DFT results

Task: estimate the DFT-r2SCAN result for tetragonal Hf0.5Zr0.5O2 in P42/nmc with W at 12.5% of the cation sites and cation vacancies at 6.25% of the cation sites for charge neutrality (zero pressure, one Zr14Hf12W4O64 SQS) (remark: not checked against measurements; the tetragonal cell is distorted, and is tetragonal only on average).
Answer: pseudocubic lattice parameter, shortest axis 5.087 Å, intermediate pseudocubic lattice parameter 5.142 Å and longest pseudocubic axis 5.156 Å

Task: estimate the r²SCAN+rVV10 result for a single Ru adatom on Cu(110) under 3% of biaxial tension (remark: not checked against measurements; the adatom is metastable, as it's lower once it enters or rearranges the surface).
Answer: lowest hopping diffusion barrier 0.440 eV, hopping diffusion barrier along the second easiest direction 1.773 eV and adatom–surface atom exchange barrier, Eex 0.431 eV

Q: What does scalar-relativistic r²SCAN give for an isolated neutral Sc–Ag atom pair (lowest unrestricted SCF solution located) (remark: spin-contaminated, so the true ground state's may differ)?
A: The net number of unpaired electrons at 0.6 Å is 2.

Q: What does PBEsol + Landauer transport give for S at the asymmetric 35.4° grain boundary (1 -4 1)/(-11 -4 5) (Σ27) in L12 Al3Sc (lowest-energy decoration found, 1.88 solute atoms per nm²) (remark: the same calculation in r2SCAN missed its lab check on pure metals' clean boundaries; the solute changed the boundary's structure; a lower structure may exist)?
A: The ΔγGB (specific resistance change from the clean GB) is 0.21 fΩ m², the resistance-area product is 1.95 fΩ m², the mean electron reflection probability for incidence from the (1 -4 1) grain is 53.3 %, the mean electron reflection probability for incidence from the (-11 -4 5) grain is 52.3 % and the ballistic Landauer conductance per unit area is 0.2706 ×10¹⁵ S/m².

Task: estimate the rev-vdW-DF2 result for the band of the Al-Cl stretch of Cl bonded to Al and Mo (mixed with the motion of the slab's own bonds; 3 modes per cell) at the reacting site after the step MoOCl4 → MoOCl3* + Cl* on bare Al(111) surface (cell covering 1.1 square nanometres) (remark: such values missed their lab check in r2SCAN+rVV10; the product may have lower forms).
Answer: intensity-weighted harmonic frequency ΣI_iω_i/ΣI_i 305 1/cm

Task: estimate the transition-state theory on rev-vdW-DF2//r²SCAN+rVV10 result for (dimethylamino)dimethyl(3,3,3-trifluoropropyl)silane adsorbed on bare Ru(0001) surface (cell footprint 1.01 nm²) (remark: this method missed its lab check on desorption).
Answer: activation energy of non-dissociative desorption at 250 °C (Arrhenius) 1.20 eV, log10 of the molecular desorption rate constant in s⁻¹ at 150 °C 5.6, log10 of the molecular desorption rate constant in s⁻¹ at 250 °C 8.4, log10 of the molecular desorption rate constant in s⁻¹ at 350 °C 10.2 and log10 of the molecular desorption rate constant in s⁻¹ at 450 °C 11.5

Task: estimate the BEEF-vdW on rescaled rev-vdW-DF2 geometries result for a substitutional Cu impurity at a lattice site 2.2 Å beneath the (111) surface of Rh (remark: the same calculation in rev-vdW-DF2 missed its lab check on pure metals).
Answer: E_f(Cu_Rh) with respect to solid Cu and Rh 0.24 eV and E_seg (vs. equivalent site 4.3 Å deep, negative when this site is preferred) -0.22 eV

Q: What does DFT-r2SCAN give for the point defect Co_Ga in zinc-blende gallium(III) arsenide (charge state -1, 3 unpaired electrons)?
A: The onsite force constant Φii of the cobalt atom along any direction is 9.7 eV/Å².